Computed values

formula	space group	theory	result
LiBaSbS3	#55	r2SCAN+rVV10	electron mass (along b) 0.36 m_e; electron mass (along c) 0.51 m_e; electron mass (along a) 0.79 m_e
Co3OF5	#4	r2SCAN+U	electron mass (normal to the bc plane) 28 m_e; electron mass (along b) 40 m_e
Ba4AlBi8	#25	r2SCAN+rVV10	mean Bader basin volume (Ba) 29.0 Å³; mean Bader basin volume (Al) 16.5 Å³; mean Bader basin volume (Bi) 41.1 Å³
BaIr2Zn5	#71	DFT-r2SCAN	states at the Fermi level per eV per atom of its element (Ba 5d) 0.59; states at the Fermi level per eV per atom of its element (Ir 5d) 0.48; states at the Fermi level per eV per atom of its element (Zn 3d) 0.012